Calculations on GeSc<sub>2</sub>Te<sub>4</sub> [No. 12] with DFT-HSE06 yield a calculated least direct gap of 1.27 eV.
With DFT-HSE06, we obtain for GdV2O4 [I41/amd] a calculated band gap of 1.38 eV.
Calculations on ordered TiSn<sub>0.125</sub>Si<sub>0.875</sub> [No. 2] with DFT-r2SCAN yield a calculated band gap of 0.00 eV.
Calculations on BaV3O8 [P21/m] (temperature: 300) with Boltzmann equation in PET-OMat, on a structure that the potential relaxed and DFT didn't yield a mean width of the phonons, as a share of their frequency, at 300 K by the Boltzmann equation in a learned potential of 8.83 %.
With linear response in LDA, we obtain for TiV2N [P4/nmm] a largest Stoner factor of 0.81.
With DFT-r2SCAN, we obtain for the (10-14) facet of ilmenite nickel titanium oxide a surface energy of 1.10 J/m².
Calculations on BRu<sub>3</sub>Zr [No. 221] with DFT-r2SCAN yield a net magnetic moment of 0.00 μB per atom.
Calculations on MnTiSe4 [P2/m] with DFT-r2SCAN yield a bulk modulus of 24 GPa.
As measured, CdTe0.2S0.8 (alloy, wurtzite, P63mc) has an optical gap of 2.0 eV (film, direct allowed transition, optical transmission). With DFT-HSE06, we obtain for ordered CdTe<sub>0.2</sub>S<sub>0.8</sub> [No. 82] a calculated least direct gap of 1.91 eV.
With DFT-r2SCAN, we obtain for TaMn2Pd9 [I4/mmm] a shear modulus of 66 GPa and a Young's modulus of 175 GPa.
With DFT-r2SCAN, we obtain for the (231) facet of Cu<sub>4</sub>Nb<sub>5</sub>Si<sub>4</sub> [No. 87] a surface energy of 2.23 J/m².
Calculations on Ca<sub>2</sub>Na<sub>5</sub> [No. 166] with DFT-r2SCAN yield a formation energy of 0.02 eV per atom.
With r²SCAN+rVV10, we obtain for the (001) facet of AsPSnZn [No. 24] a surface energy of 0.88 J/m².
With a thermal average over PBEsol's bands (fitted to HSE06's), we obtain for T2-Al<sub>2</sub>C<sub>2</sub>Mg [No. 164] a holes' conductivity mass on HSE06's bands of 0.578 mₑ.
Calculations on Li2GeO3 [C2/c] with DFT-HSE06 yield a net magnetic moment of 0.00 μB per atom.
Calculations on half-Heusler FeTeTi with DFT-PBEsol yield a net magnetic moment of 0.00 μB per atom.
Calculations on the (0001) facet of C<sub>3</sub>Cr<sub>2</sub>Ta<sub>2</sub> [No. 166] with DFT-r2SCAN yield a work function of 4.08 eV.
Calculations on the (010) facet of scandium metaphosphate (ScP<sub>3</sub>O<sub>9</sub>) [No. 9] with DFT-r2SCAN yield an ionization potential of 7.13 eV.
Calculations on the (20-1) surface of Y2GeO5 [C2/c] with r²SCAN+rVV10 yield a surface energy of 1.16 J/m².
Calculations on Pb<sub>3</sub>Sb<sub>8</sub> [No. 166] with DFT (LDA) yield a bulk modulus of 47 GPa.
With r²SCAN+rVV10, we obtain for Al<sub>6</sub>Co [No. 63] a volume of 14.6 Å³ per atom.
With DFT-r2SCAN, we obtain for the (010) facet of Ga<sub>3</sub>N<sub>3</sub>OZn [No. 31] a surface energy of 1.56 J/m².
With HSE06, intrinsic part, bands filled at 300 K, we obtain for IrLi [No. 187] a spin Hall conductivity in HSE06 of 686 ħ/e S/cm and a spin Hall conductivity in HSE06 with the spin along its own flow of 62 ħ/e S/cm.
With DFT-r2SCAN, we obtain for Ca<sub>2</sub>Rh<sub>12</sub>Sb<sub>7</sub> [No. 174] a density of 9.44 g/cm³, an energy above competing phases of -1 meV/atom, a cohesive energy of 4.74 eV/atom and a states at Fermi level of 0.65 per eV per atom.
Calculations on O<sub>7</sub>PbTi<sub>3</sub> [No. 11] with MPB, on r²SCAN with the gap of HSE06 yield a shortest wavelength at which a waveguide's dispersion is anomalous of 651 nm.
With DFT-HSE06, we obtain for BaNb<sub>8</sub>O<sub>14</sub> [No. 55] a calculated least direct gap of 0.86 eV.
Calculations on LuNaO<sub>2</sub> [No. 166] with DFT-r2SCAN yield a formation energy of -3.06 eV per atom.
With r²SCAN+DMFT at 600 K with no U on the anions, we obtain for N<sub>2</sub>Ti<sub>3</sub> [No. 167] a weight of the conductivity under 0.5 eV by DMFT, as a share of the bands' of 97 %, a daylight transmittance of a metal's 10 nm film by DMFT of 28 %, a solar absorptance of a flat surface by DMFT of 46.5 %, an absorption coefficient at 5000 nm by DMFT of 26.2 per μm, a reflectance at 5000 nm by DMFT of 84 % and a paramagnet's gap in DMFT's optics of 0.0 eV.
With ensemble Monte Carlo (on r²SCAN's valleys corrected by HSE06), we obtain for chalcopyrite BCuSe<sub>2</sub> a drift velocity of electrons at 20 kV/cm of 0.989 10⁷ cm/s.
With DFT-r2SCAN, we obtain for Ba2ZnWO6 [Fm-3m] a lattice thermal conductivity along a at 300 K by the Boltzmann equation in r2SCAN of 4.53 W/(m K), a lattice thermal conductivity along b at 300 K by the Boltzmann equation in r2SCAN of 4.53 W/(m K), a lattice thermal conductivity along c at 300 K by the Boltzmann equation in r2SCAN of 4.53 W/(m K), a free path beyond which half of the heat is carried at 300 K by the Boltzmann equation in r2SCAN of 10.7 nm, a mean lattice thermal conductivity with one isotope of each element at 300 K by the Boltzmann equation in r2SCAN of 4.56 W/(m K) and a share of the heat-carrying phonons' scattering that is by four-phonon collisions at 300 K by the Boltzmann equation in r2SCAN of 11.6 %.
With r²SCAN+rVV10, we obtain for As<sub>4</sub>Hg<sub>2</sub>SiSn [No. 82] a shear modulus of 29 GPa and a Young's modulus of 75 GPa.
With DFT-r2SCAN, we obtain for the (102) facet of B<sub>3</sub>Cr<sub>5</sub> [No. 140] (no spin) a surface energy of 3.50 J/m².